Crystal  Symmetry  Functional  Largest atomic moment [μB]  Magnetisation [T]  Size of the spin polarisation at Fermi level [%]  Lead of parallel spins over the best other order [meV per magnetic atom]
Fe₈Ni  #148  r2SCAN  2.84  2.49  46  265